{"compound": "Pt3NiSi4", "space_group": "Pm", "system": "neutral Ni self-interstitial (Ni_i), 32-atom host supercell", "method": "DFT-PBEsol", "maximum host-atom displacement Δr_max [Å]": 0.306}
{"compound": "GaAlNP", "space_group": "P3m1", "system": "neutral interstitial Cu (Cu_i), 36-atom host supercell", "method": "DFT-PBE", "maximum host-atom displacement Δr_max [Å]": 1.333}
{"compound": "Ge3Sn", "space_group": "P-4m2", "system": "neutral Sn self-interstitial (Sn_i), 32-atom host supercell", "method": "DFT-PBEsol", "remark": "doubtful: a label or description may not fit the structure that was computed", "maximum host-atom displacement Δr_max [Å]": 2.534}
{"compound": "GeSi2N4", "space_group": "P21/m", "system": "neutral H interstitial, 28-atom cell", "method": "DFT-PBE", "maximum host-atom displacement Δr_max [Å]": 0.678}